Crystal  Symmetry  Theory  Result
Cd3NpO6  R-3  r²SCAN+U  sizes of spin moments (with spin-orbit coupling, Np) 1.00 μB
Y2Ru3Rh  R-3m  r2SCAN  unscreened plasma energy of free electrons 3.71 eV; least unscreened plasma energy over polarisations 2.87 eV; lowest plasmon 10.28 eV; plasmonic quality −ε1/ε2 at 633 nm 0.47; sunlight absorbed by an opaque piece 31 %; daylight through a 10 nm film 13 %
ScAgSn  P63mc  r2SCAN  shear modulus 42.2 GPa; Young's modulus 108 GPa; Poisson ratio 0.28; density 6.99 g/cm³; hydrostatic bulk modulus 82.0 GPa; universal anisotropy index 0.18
ScAgBi2  P4/mmm  r2SCAN  interband ε2 (0.5 eV) 55; interband ε2 (0.75 eV) 28; interband ε2 (1 eV) 23; interband ε2 (1.25 eV) 21; interband ε2 (1.5 eV) 20; interband ε2 (2 eV) 19
LaPd6Ti  P4/mmm, No. 123  r2SCAN  interband ε2 (0.5 eV) 8.9; interband ε2 (0.75 eV) 8.6; interband ε2 (1 eV) 14; interband ε2 (1.25 eV) 25; interband ε2 (1.5 eV) 34; interband ε2 (2 eV) 31
LaO6RhTe  P-31c, No. 163  r2SCAN  r2SCAN gap without the coupling 2.55 eV
In3Te  P4/mmm, No. 123  r²SCAN+rVV10  states at the Fermi level 0.30 per eV per atom
PtSi3Y2  P6/mmm, No. 191  r2SCAN  interband ε2 (0.5 eV) 22; interband ε2 (0.75 eV) 12; interband ε2 (1 eV) 13; interband ε2 (1.25 eV) 15; interband ε2 (1.5 eV) 18; interband ε2 (2 eV) 24
Au2InMg  Pmmn, No. 59  r2SCAN  states at Fermi level with spin-orbit coupling 0.27 per eV per atom
Rb2S6Sr2U  C2/m, No. 12  r²SCAN+rVV10  hole mass (along b) 1.5 m_e; hole mass (at 5° from the normal to the bc plane) 2.1 m_e; hole mass (at 5° from c) 5.3 m_e
Ta6W  C2/m  r2SCAN  shear modulus 72.2 GPa; Young's modulus 195 GPa; Poisson ratio 0.35; density 17 g/cm³; hydrostatic bulk modulus 214 GPa; universal anisotropy index 0.04
AgGe2Sc2  P4/mbm, No. 127  r2SCAN  mean Bader basin volume (Sc) 11.9 Å³; mean Bader basin volume (Ag) 23.4 Å³; mean Bader basin volume (Ge) 23.2 Å³